Simulation summary

Q: What does r2SCAN give for an O atom (bonded to 3 In and 1 Ga; to 2 In and 1 Ga without the defect; 2.85 Å from the defect) at an O vacancy holding two H (charge 0; as two H on metals; the missing O was bonded to 1 In, 1 Ga and 2 Zn; nearest metals Ga at 1.9 Å, Zn at 2.1 Å, Zn at 3.1 Å, In at 3.3 Å and In at 3.4 Å) in amorphous InGaZnO4 (cooled at 270 K/ps) (remark: such values missed their lab check; a learned potential made the glass; includes a lasting rearrangement of the glass; the sign means little, as η is near 1)?
A: The ¹⁷O quadrupolar coupling constant C_Q is -3.29 MHz and the η_Q is 0.99.